According to HSE06 on r2SCAN geometries, an O atom (neighbours Ga at 1.86 Å (which has 3 O), In at 2.12 Å (6 O), In at 2.16 Å (6 O), In at 2.37 Å (6 O); 2.91 Å from the defect) at an O vacancy (charge +1; the missing O was bonded to 1 In, 1 Ga and 2 Zn; nearest metals Ga at 1.9 Å, Zn at 2.0 Å, Zn at 2.3 Å, In at 2.5 Å and Zn at 3.0 Å) in amorphous phase of InGaZnO4 (3 K/ps quench) (remark: not checked against measurements; a learned potential made the glass; this form is never the stable one in HSE06) has an A_iso(¹⁷O) of -49.0 MHz, a smallest-magnitude principal component of the oxygen-17 hyperfine interaction of -38.3 MHz, a principal ¹⁷O hyperfine coupling constant of intermediate magnitude of -38.5 MHz and a principal ¹⁷O hyperfine coupling constant of largest magnitude of -70.0 MHz.
According to LAK on r2SCAN geometries, an O atom (neighbours In at 2.10 Å (which has 6 O), Zn at 2.17 Å (5 O), In at 2.29 Å (5 O), In at 2.35 Å (4 O); 2.88 Å from the defect) at an O vacancy (charge +1; the missing O was bonded to 2 In and 2 Zn; nearest metals In at 2.3 Å, In at 2.3 Å, Zn at 2.7 Å, Zn at 3.1 Å and In at 3.7 Å) in a-InGaZnO (In:Ga:Zn = 2:1:2) (remark: not checked against measurements; a learned potential made the glass; it may ionize in a larger cell; this form is never the stable one in HSE06) has an A_iso(¹⁷O) of -78.0 MHz, a smallest-magnitude principal component of the oxygen-17 hyperfine interaction of -69.0 MHz, a principal ¹⁷O hyperfine coupling constant of intermediate magnitude of -70.0 MHz and a principal ¹⁷O hyperfine coupling constant of largest magnitude of -94.0 MHz.
According to LAK on r2SCAN geometries, an O atom (neighbours Ga at 1.82 Å (which has 3 O), Ga at 1.86 Å (4 O), Ga at 2.35 Å (5 O); 2.84 Å from the defect) at an O vacancy holding one H (charge 0; as H on metal; the missing O was bonded to 3 Ga and 1 Zn; nearest metals Ga at 1.6 Å, Ga at 1.9 Å, Ga at 2.3 Å, Zn at 2.7 Å and Ga at 3.4 Å) in amorphous ternary oxide containing gallium and zinc in a mole ratio of 5 to 1 (remark: not checked against measurements; a learned potential made the glass; this form is never the stable one in HSE06) has an A_iso(¹⁷O) of -72.0 MHz, a smallest-magnitude principal component of the oxygen-17 hyperfine interaction of -51.0 MHz, a principal ¹⁷O hyperfine coupling constant of intermediate magnitude of -52.0 MHz and a principal ¹⁷O hyperfine coupling constant of largest magnitude of -111 MHz.
According to LAK on r2SCAN geometries, an O atom (neighbours Ga at 1.81 Å (which has 3 O), Ga at 1.88 Å (4 O), In at 2.19 Å (5 O); 2.78 Å from the defect) at an O vacancy (charge +1; the missing O was bonded to 3 Ga; nearest metals Ga at 1.7 Å, Ga at 2.1 Å, Ga at 2.4 Å, Ga at 3.4 Å and In at 3.6 Å) in a-InGaZnO (In:Ga:Zn = 1:4:1) (remark: not checked against measurements; a learned potential made the glass; this form is never the stable one in HSE06) has an A_iso(¹⁷O) of -46.8 MHz, a smallest-magnitude principal component of the oxygen-17 hyperfine interaction of -33.2 MHz, a principal ¹⁷O hyperfine coupling constant of intermediate magnitude of -33.8 MHz and a principal ¹⁷O hyperfine coupling constant of largest magnitude of -73.3 MHz.
According to r2SCAN, an O atom (neighbours Ga at 1.83 Å (which has 4 O), Ga at 1.84 Å (3 O), Ga at 1.92 Å (5 O); 2.9 Å from the defect) at an O vacancy (charge +1; the missing O was bonded to 3 Ga; nearest metals Ga at 1.7 Å, Ga at 2.1 Å, Ga at 2.4 Å, Ga at 3.2 Å and Ga at 3.4 Å) in Ga2O3 (amorphous) (remark: not checked against measurements; a learned potential made the glass; this form is never the stable one in HSE06) has an A_iso(¹⁷O) of -88.0 MHz, a smallest-magnitude principal component of the oxygen-17 hyperfine interaction of -80.0 MHz, a principal ¹⁷O hyperfine coupling constant of intermediate magnitude of -80.0 MHz and a principal ¹⁷O hyperfine coupling constant of largest magnitude of -105 MHz.
At the HSE06 on r2SCAN geometries level, an O atom (neighbours Ga at 1.83 Å (which has 4 O), Zn at 1.96 Å (5 O), In at 2.04 Å (4 O); 2.84 Å from the defect) at an O vacancy (charge +1; the missing O was bonded to 2 In, 1 Ga and 1 Zn; nearest metals In at 2.0 Å, In at 2.0 Å, Ga at 2.2 Å, Zn at 2.5 Å and Zn at 3.6 Å) in a-InGaZnO (In:Ga:Zn = 1:3:2) (remark: not checked against measurements; a learned potential made the glass; this form is never the stable one in HSE06) shows an A_iso(¹⁷O) of -57.0 MHz, a smallest-magnitude principal component of the oxygen-17 hyperfine interaction of -46.0 MHz, a principal ¹⁷O hyperfine coupling constant of intermediate magnitude of -46.1 MHz and a principal ¹⁷O hyperfine coupling constant of largest magnitude of -78.8 MHz.
According to HSE06 on r2SCAN geometries, an O atom (neighbours Ga at 1.81 Å (which has 3 O), Ga at 2.04 Å (5 O), In at 2.19 Å (5 O); 2.83 Å from the defect) at an O vacancy (charge +1; the missing O was bonded to 4 Ga; nearest metals Ga at 1.9 Å, Ga at 2.3 Å, Ga at 2.3 Å, Ga at 2.4 Å and Ga at 3.2 Å) in amorphous In-Ga oxide (In:Ga = 1:2) (remark: not checked against measurements; a learned potential made the glass; this form is never the stable one in HSE06) has an A_iso(¹⁷O) of -25.1 MHz, a smallest-magnitude principal component of the oxygen-17 hyperfine interaction of -11.6 MHz, a principal ¹⁷O hyperfine coupling constant of intermediate magnitude of -12.4 MHz and a principal ¹⁷O hyperfine coupling constant of largest magnitude of -51.2 MHz.
According to r2SCAN, an O atom (neighbours Ga at 1.88 Å (which has 4 O), Zn at 1.88 Å (3 O), Zn at 2.02 Å (4 O); 3.17 Å from the defect) at an O vacancy (charge +1; the missing O was bonded to 3 In and 1 Zn; nearest metals In at 2.0 Å, Zn at 2.0 Å, In at 2.4 Å, In at 2.8 Å and Zn at 3.7 Å) in a-InGaZnO (In:Ga:Zn = 1:1:2) (remark: not checked against measurements; a learned potential made the glass; this form is never the stable one in HSE06) has an A_iso(¹⁷O) of -50.2 MHz, a smallest-magnitude principal component of the oxygen-17 hyperfine interaction of -40.0 MHz, a principal ¹⁷O hyperfine coupling constant of intermediate magnitude of -40.2 MHz and a principal ¹⁷O hyperfine coupling constant of largest magnitude of -70.4 MHz.
According to LAK on r2SCAN geometries, an O atom (neighbours In at 2.05 Å (which has 5 O), In at 2.11 Å (4 O), In at 2.16 Å (5 O), Zn at 2.42 Å (4 O); 2.49 Å from the defect) at an O vacancy holding one H (charge 0; as H on metal; the missing O was bonded to 1 In, 1 Ga and 1 Zn; nearest metals Zn at 1.9 Å, Ga at 1.9 Å, In at 2.2 Å, Ga at 3.3 Å and Ga at 3.8 Å) in a-InGaZnO (In:Ga:Zn = 3:2:1) (remark: not checked against measurements; a learned potential made the glass; this form is never the stable one in HSE06) has an A_iso(¹⁷O) of -60.7 MHz, a smallest-magnitude principal component of the oxygen-17 hyperfine interaction of -47.7 MHz, a principal ¹⁷O hyperfine coupling constant of intermediate magnitude of -48.0 MHz and a principal ¹⁷O hyperfine coupling constant of largest magnitude of -86.5 MHz.
At the LAK on r2SCAN geometries level, an O atom (neighbours Ga at 1.83 Å (which has 3 O), Zn at 1.94 Å (4 O), Zn at 1.98 Å (4 O); 2.82 Å from the defect) at an O vacancy holding one H (charge 0; as H on metal; the missing O was bonded to 2 Ga and 1 Zn; nearest metals Zn at 1.8 Å, Ga at 1.9 Å, Ga at 2.1 Å, Zn at 3.4 Å and Ga at 3.5 Å) in amorphous ternary oxide containing gallium and zinc in a mole ratio of 1 to 1 (remark: not checked against measurements; a learned potential made the glass; this form is never the stable one in HSE06) shows an A_iso(¹⁷O) of -33.9 MHz, a smallest-magnitude principal component of the oxygen-17 hyperfine interaction of -22.8 MHz, a principal ¹⁷O hyperfine coupling constant of intermediate magnitude of -23.5 MHz and a principal ¹⁷O hyperfine coupling constant of largest magnitude of -55.6 MHz.
According to LAK on r2SCAN geometries, an O atom (neighbours Ga at 1.86 Å (which has 4 O), Zn at 1.95 Å (4 O), Zn at 2.06 Å (4 O), Zn at 2.25 Å (5 O); 2.39 Å from the defect) at interstitial H (charge 0; as H on metal; nearest metals Zn at 1.8 Å, Ga at 2.8 Å, Zn at 2.9 Å, Zn at 3.0 Å and Zn at 3.2 Å) in a-InGaZnO (In:Ga:Zn = 1:3:6) (remark: a learned potential made the glass; the structure isn't a minimum in HSE06; this form is never the stable one in HSE06) has an A_iso(¹⁷O) of -23.1 MHz, a smallest-magnitude principal component of the oxygen-17 hyperfine interaction of -12.3 MHz, a principal ¹⁷O hyperfine coupling constant of intermediate magnitude of -12.4 MHz and a principal ¹⁷O hyperfine coupling constant of largest magnitude of -44.7 MHz.
According to HSE06 on r2SCAN geometries, an O atom (neighbours Ga at 1.88 Å (which has 4 O), Ga at 1.95 Å (6 O), In at 2.08 Å (5 O); H at 2.21 Å; 2.21 Å from the defect) at an O vacancy holding two H (charge +1; as two H on metals; the missing O was bonded to 1 In and 3 Ga; nearest metals Ga at 2.1 Å, Ga at 2.3 Å, In at 2.3 Å, Ga at 2.9 Å and In at 3.6 Å) in amorphous In-Ga oxide (In:Ga = 1:5) (remark: a learned potential made the glass; the structure isn't a minimum in HSE06; this form is never the stable one in HSE06) has an A_iso(¹⁷O) of -25.4 MHz, a smallest-magnitude principal component of the oxygen-17 hyperfine interaction of -9.7 MHz, a principal ¹⁷O hyperfine coupling constant of intermediate magnitude of -10.2 MHz and a principal ¹⁷O hyperfine coupling constant of largest magnitude of -56.4 MHz.
At the HSE06 on r2SCAN geometries level, an O atom (neighbours Zn at 1.96 Å (which has 4 O), Zn at 2.01 Å (4 O), Zn at 2.06 Å (4 O), Zn at 2.08 Å (4 O); 2.47 Å from the defect) with the most spin in its sphere at interstitial H (charge 0; as H on metal; nearest metals Zn at 1.7 Å, Zn at 1.8 Å, Zn at 3.0 Å, Zn at 3.2 Å and Zn at 3.3 Å) in amorphous Ga-Zn oxide (Ga:Zn = 1:5) (remark: a learned potential made the glass; this form is never the stable one in HSE06) shows an A_iso(¹⁷O) of -32.0 MHz, a smallest-magnitude principal component of the oxygen-17 hyperfine interaction of 5.0 MHz, a principal ¹⁷O hyperfine coupling constant of intermediate magnitude of 5.0 MHz and a principal ¹⁷O hyperfine coupling constant of largest magnitude of -105 MHz.
According to HSE06 on r2SCAN geometries, an O atom (neighbours Zn at 1.90 Å (which has 3 O), Zn at 1.97 Å (4 O), Zn at 1.98 Å (4 O), Zn at 2.25 Å (5 O); 2.46 Å from the defect) at interstitial H (charge 0; as H on metal; nearest metals Zn at 1.7 Å, In at 2.0 Å, Zn at 2.7 Å, In at 2.8 Å and Zn at 3.2 Å) in amorphous In-Ga-Zn oxide (In:Ga:Zn = 1:1:4) (remark: a learned potential made the glass; the structure isn't a minimum in HSE06; this form is never the stable one in HSE06) has an A_iso(¹⁷O) of -16.1 MHz, a smallest-magnitude principal component of the oxygen-17 hyperfine interaction of 13.2 MHz, a principal ¹⁷O hyperfine coupling constant of intermediate magnitude of 13.6 MHz and a principal ¹⁷O hyperfine coupling constant of largest magnitude of -75.0 MHz.